## As2 Ba1 (C2/c, #15)
MS1 results
remark: doubtful
formation energy per atom: -0.9 eV/atom

## MgAl2GeO6 (R3)
SevenNet-l3i5 (machine-learned potential) results
formation energy per atom: -2.5 eV/atom

## Ca2 Ga3 Y1 (P4/mmm, #123)
PET-MAD-S 1.6 (machine-learned potential) results
formation energy per atom: -0.5 eV/atom

## Bi1 Se4 Tl3 (I4/mmm, #139)
PBEsol results
formation energy per atom: -0.3 eV/atom

## La2 Sb1 Te1 (R-3m, #166)
PBEsol results
formation energy per atom: -1.5 eV/atom

## La2Y2GePTe2 (P2/m)
PBEsol results
formation energy per atom: -1.4 eV/atom

## I4 In1 Na1 Rb2 (P2/m, #10)
PBEsol results
formation energy per atom: -1.3 eV/atom

## C1 Ga1 V2 (R3m, #160)
LAK results
remark: doubtful: it includes the strain energy of another functional's geometry
formation energy per atom: -0.5 eV/atom

## H6 Lu1 Na1 Ru1 (F-43m, #216)
r²SCAN+D3(BJ)-ATM results
formation energy per atom: -0.6 eV/atom

## NaRh3B (P6/mmm)
r2SCAN results
formation energy per atom: -0.1 eV/atom

## Sn2Sb3As3 (Fmm2)
BEEF-vdW results
formation energy per atom: 0.0 eV/atom

## Sn2TiSe6 (C2/m)
rVV10 results
formation energy per atom: -0.5 eV/atom

## In3Al3P5Sb (P3m1)
PBEsol results
formation energy per atom: -0.3 eV/atom

## Cr4 Nb1 Sc1 (F-43m, #216)
LDA results
formation energy per atom: 0.0 eV/atom

## ordered Sn0.4Si0.3Ge0.3 (Cm, #8)
r2SCAN results
formation energy per atom: 0.1 eV/atom

## Ag2 Al1 (Cm, #8)
HSE06 results
formation energy per atom: -0.1 eV/atom